Simulation summary

At the r2SCAN meta-GGA level, Ti3MoRh (Cmcm) shows an E_f of -0.4 eV/atom.

According to r2SCAN meta-GGA, the (010) facet of Sc3As2Se (Immm) has a workfunction of 3.4 eV.

According to r²SCAN+rVV10, Li2SiS3 (Cmc21) has a magnetization M of 0.0 μB/atom.

According to r2SCAN meta-GGA, Sr2GaSbO6 (I4/m) has a mean atomic volume of 12 Å3/atom.

At the r2SCAN meta-GGA level, FeTaB3 (Cmcm) shows a solar absorptivity of a planar surface of 42 %, a visible light transmission (VLT) at 10 nm film thickness of 20.3 %, a −ε1/ε2 at 555 nm of 0.00 and a reflectance R at λ = 555 nm of 53 %.

At the DFT (PBEsol) level, Sn2CuBa (Cmcm) shows a ρ_calc of 6.92 g/cm³, an E_hull (compound itself excluded from the hull) of -6 meV atom⁻¹ and a Fermi-level density of states of 0.46 per eV per atom.

At the DFT (PBEsol) level, IrY6S5 (C2/m) shows a lowest principal resistivity ρ_min at 300 K (phonon scattering only) of 67.03 uOhm cm, a ratio of the largest to the smallest principal resistivity of 1.38, a ρph(77 K) from Ziman's resistivity formula of 12.29 uOhm cm, a temperature coefficient of the phonon-limited resistivity at 300 K of 0.364 % per K, a Drude relaxation time at 300 K of 10.1 fs and a PBEsol plasma energy of 2.48 eV.

At the r2SCAN meta-GGA level, TaHoCa2O6 (P2_1/c) shows a κph,a (300 K, r2SCAN BTE) of 3.02 W/mK, a lattice thermal conductivity along the b axis at 300 K (BTE, r2SCAN) of 2.99 W/mK, a lattice thermal conductivity along the c axis at 300 K (BTE, r2SCAN) of 3.15 W/mK, a MFP below which phonons contribute 50% of κ_lat at 300 K (r²SCAN, BTE) of 26.6 nm, a mean κ_lat at 300 K with no phonon–isotope scattering (r2SCAN phonon BTE) of 3.13 W/mK and a τ_4ph⁻¹/τ_tot⁻¹ for heat-carrying modes (r2SCAN-BTE, T = 300 K) of 14.0 %.